DFT results

| Compound | Symmetry | Case | Theory | Remark | Result |
|---|---|---|---|---|---|
| Sn5Se6 | R-3m, no. 166 | (0001) in-plane biaxial strain of +2% | r2SCAN+rVV10 | - | density of states within about 0.4 eV of the Fermi energy 0.419 states/eV per atom; ΔE vs. the undeformed cell 4.554 meV/atom; ⟨σ∥⟩ (tension positive) 1.286 GPa |
| Ti3VSe3Te5 | P3m1, no. 156 | - | r2SCAN+rVV10 | - | density of states within about 0.4 eV of the Fermi energy 0.434 states/eV per atom; spin polarization ratio near the Fermi energy 14.39 %; largest local magnetic moment (spin contribution) 1.318 μB |
| NbMnSe5 | P21/m, no. 11 | - | hybrid DFT (HSE06) | not the ground state | density of states within about 0.4 eV of the Fermi energy 0.204 states/eV per atom; spin polarization ratio near the Fermi energy 62.42 %; largest local magnetic moment (spin contribution) 4.012 μB |
| MgAg2TeSe4 | Cmmm, no. 65 | - | hybrid DFT (HSE06) | - | density of states within about 0.4 eV of the Fermi energy 0.410 states/eV per atom |
| LuFeNO | P4/mmm, no. 123 | up-down-up-down spin configuration | AM05 | - | density of states within about 0.4 eV of the Fermi energy 0.693 states/eV per atom; largest local magnetic moment (spin contribution) 3.324 μB; ΔE vs. the FM-start solution 94.92 meV per Fe atom |
| Ti3W2Rh | I4/mmm, no. 139 | ordered I4/mmm structure with 56% unlike-atom pairs | DFT (LDA) | - | density of states within about 0.4 eV of the Fermi energy 0.891 states/eV per atom |
| TiSe | Pnma, no. 62 | - | DFT (LDA) | - | density of states within about 0.4 eV of the Fermi energy 0.645 states/eV per atom |
| Ir2Pd2CoNi3Si4 | Fmm2, no. 42 | sheared by +0.75% between the [010] and [100] axes | r2SCAN+SOC | - | density of states within about 0.4 eV of the Fermi energy 0.492 states/eV per atom |
| Zr2SnTiTe8 | C2/m, no. 12 | (001) in-plane biaxial strain of +3% | rev-vdW-DF2 | - | density of states within about 0.4 eV of the Fermi energy 0.494 states/eV per atom; ⟨σ∥⟩ (tension positive) 1.803 GPa |
| IrNi7Ge4 | P-3m1, no. 164 | - | optB88-vdW | - | density of states within about 0.4 eV of the Fermi energy 0.545 states/eV per atom |
| Pb2P3O10 | Cm, no. 8 | - | TPSS | - | density of states within about 0.4 eV of the Fermi energy 0.315 states/eV per atom |
| MgCu7O8 | Cm, no. 8 | - | DFT (LDA) | - | density of states within about 0.4 eV of the Fermi energy 1.004 states/eV per atom |
| MgMnSn | P4/nmm, no. 129 | ferromagnetic configuration | v2-sregTM | - | density of states within about 0.4 eV of the Fermi energy 0.607 states/eV per atom; spin polarization ratio near the Fermi energy -25.22 %; largest local magnetic moment (spin contribution) 2.555 μB |
| Ti8AgPdZn2 | I4/mmm | -0.5% uniaxial strain along [001] | r2SCAN+D3(BJ)-ATM | - | density of states within about 0.4 eV of the Fermi energy 0.656 states/eV per atom; ΔE vs. the undeformed cell 0.086 meV/atom; uniaxial tensile stress (negative in compression) -0.290 GPa |
| PtRhNiAl3 | I4/mmm, no. 139 | - | optB88-vdW | - | density of states within about 0.4 eV of the Fermi energy 0.380 states/eV per atom |
| Pt2Ag5Au5 | Pmmm, no. 47 | - | DFT (LDA) | - | density of states within about 0.4 eV of the Fermi energy 0.393 states/eV per atom |